Calculated properties

| Formula | Symmetry | Case | Method | Remark | Spin-up minus spin-down electron count in the atom's Voronoi cell [electrons] |
|---|---|---|---|---|---|
| diamond cubic Si | Fd-3m | Zn on Si's site next to interstitial Cu, charge +1, spin 1, about C3v symmetry, nucleus: Si with 4 Si at 2.35 to 2.38 Å and 1 Cu at 2.55 Å, 2.35 Å from the atom with the most spin, mean of 3 alike | DD-PBE0 on HSE06 geometries | the ground state is unsure; probably depends on the cell's size | 0.013 |